Computed values

With DFT-r2SCAN, we obtain for wurtzite CdSe (P63mc) a fixed-lattice dE_VBM/dT at 300 K of 0.21 meV/K, a VBM ZPR (fixed lattice) of 32 meV and a fixed-lattice ΔE_VBM(300 K) of 82 meV.

Calculations on Ga8As7P (F-43m) with DFT-r2SCAN yield a fixed-lattice dE_VBM/dT at 300 K of 0.15 meV/K, a VBM ZPR (fixed lattice) of 22 meV and a fixed-lattice ΔE_VBM(300 K) of 54 meV.

With DFT-r2SCAN, we obtain for massicot (PbO) a fixed-lattice dE_VBM/dT at 300 K of 0.39 meV/K, a VBM ZPR (fixed lattice) of 204 meV and a fixed-lattice ΔE_VBM(300 K) of 281 meV.

Calculations on BiGaO3 (Pcca) with DFT-r2SCAN yield a fixed-lattice dE_CBM/dT at 300 K of -0.21 meV/K, a CBM ZPR (fixed lattice) of -114 meV and an electron–phonon renormalisation of the conduction band minimum at 300 K with fixed lattice parameters of -147 meV.

With DFT-r2SCAN, we obtain for LiSr3TaO6 (R-3c) a fixed-lattice dE_VBM/dT at 300 K of 0.39 meV/K, a VBM ZPR (fixed lattice) of 325 meV and a fixed-lattice ΔE_VBM(300 K) of 381 meV.

With DFT-r2SCAN, we obtain for B6P (R-3m) a fixed-lattice dE_CBM/dT at 300 K of -0.10 meV/K, a CBM ZPR (fixed lattice) of -77 meV and an electron–phonon renormalisation of the conduction band minimum at 300 K with fixed lattice parameters of -89 meV.

Calculations on orthorhombic InVO4 with DFT-r2SCAN yield a fixed-lattice dE_CBM/dT at 300 K of -0.32 meV/K, a CBM ZPR (fixed lattice) of -251 meV and an electron–phonon renormalisation of the conduction band minimum at 300 K with fixed lattice parameters of -307 meV.

Calculations on zircon-type BiVO4 with DFT-r2SCAN yield a fixed-lattice dE_VBM/dT at 300 K of 0.31 meV/K, a VBM ZPR (fixed lattice) of 168 meV and a fixed-lattice ΔE_VBM(300 K) of 222 meV.

With DFT-r2SCAN, we obtain for MgZn2Te3 (Cc) a fixed-lattice dE_CBM/dT at 300 K of -0.23 meV/K, a CBM ZPR (fixed lattice) of -26 meV and an electron–phonon renormalisation of the conduction band minimum at 300 K with fixed lattice parameters of -83 meV.

Calculations on Cd4SeS3 (Pmn21) with DFT-r2SCAN yield a fixed-lattice dE_VBM/dT at 300 K of 0.18 meV/K, a VBM ZPR (fixed lattice) of 47 meV and a fixed-lattice ΔE_VBM(300 K) of 84 meV.

Calculations on cubic pyrochlore Ca2Ta2O7 with DFT-r2SCAN yield a fixed-lattice dE_CBM/dT at 300 K of -0.26 meV/K, a CBM ZPR (fixed lattice) of -246 meV and an electron–phonon renormalisation of the conduction band minimum at 300 K with fixed lattice parameters of -285 meV.

With DFT-r2SCAN, we obtain for GeO (Pca21) a fixed-lattice dE_VBM/dT at 300 K of 0.13 meV/K, a VBM ZPR (fixed lattice) of 94 meV and a fixed-lattice ΔE_VBM(300 K) of 119 meV.

With DFT-r2SCAN, we obtain for monoclinic HfO2 (P21/c) a fixed-lattice dE_VBM/dT at 300 K of 0.36 meV/K, a VBM ZPR (fixed lattice) of 260 meV and a fixed-lattice ΔE_VBM(300 K) of 320 meV.

Calculations on Al4CO4 (Cmc21) with DFT-r2SCAN yield a fixed-lattice dE_VBM/dT at 300 K of 0.48 meV/K, a VBM ZPR (fixed lattice) of 510 meV and a fixed-lattice ΔE_VBM(300 K) of 589 meV.

Calculations on In3GaN4 (Cm) with DFT-r2SCAN yield a fixed-lattice dE_VBM/dT at 300 K of 0.12 meV/K, a VBM ZPR (fixed lattice) of 60 meV and a fixed-lattice ΔE_VBM(300 K) of 84 meV.

Calculations on Lu6WO12 (R-3) with DFT-r2SCAN yield a fixed-lattice dE_VBM/dT at 300 K of 0.66 meV/K, a VBM ZPR (fixed lattice) of 321 meV and a fixed-lattice ΔE_VBM(300 K) of 450 meV.

Calculations on beta-NaFeO2-type MgSiN2 with DFT-r2SCAN yield a fixed-lattice dE_VBM/dT at 300 K of 0.21 meV/K, a VBM ZPR (fixed lattice) of 234 meV and a fixed-lattice ΔE_VBM(300 K) of 264 meV.

Calculations on CuGaSiSe4 (I-4) with DFT-r2SCAN yield a fixed-lattice dE_VBM/dT at 300 K of 0.16 meV/K, a VBM ZPR (fixed lattice) of 32 meV and a fixed-lattice ΔE_VBM(300 K) of 64 meV.

Calculations on Mg3Nb2O8 (C2/m) with DFT-r2SCAN yield a fixed-lattice dE_CBM/dT at 300 K of -0.53 meV/K, a CBM ZPR (fixed lattice) of -456 meV and an electron–phonon renormalisation of the conduction band minimum at 300 K with fixed lattice parameters of -535 meV.

With DFT-r2SCAN, we obtain for MgGa2SiN4 (I-42m) a fixed-lattice dE_CBM/dT at 300 K of -0.19 meV/K, a CBM ZPR (fixed lattice) of -122 meV and an electron–phonon renormalisation of the conduction band minimum at 300 K with fixed lattice parameters of -151 meV.

With DFT-r2SCAN, we obtain for CdSiSb2 (I-42d) a fixed-lattice dE_VBM/dT at 300 K of 0.05 meV/K, a VBM ZPR (fixed lattice) of 10 meV and a fixed-lattice ΔE_VBM(300 K) of 20 meV.

With DFT-r2SCAN, we obtain for In3AlN4 (Cm) a fixed-lattice dE_CBM/dT at 300 K of -0.09 meV/K, a CBM ZPR (fixed lattice) of -43 meV and an electron–phonon renormalisation of the conduction band minimum at 300 K with fixed lattice parameters of -59 meV.

With DFT-r2SCAN, we obtain for monoclinic SrAl2O4 a fixed-lattice dE_VBM/dT at 300 K of 0.79 meV/K, a VBM ZPR (fixed lattice) of 425 meV and a fixed-lattice ΔE_VBM(300 K) of 571 meV.

Calculations on MgHgS2 (P3m1) with DFT-r2SCAN yield a fixed-lattice dE_CBM/dT at 300 K of -0.09 meV/K, a CBM ZPR (fixed lattice) of -36 meV and an electron–phonon renormalisation of the conduction band minimum at 300 K with fixed lattice parameters of -49 meV.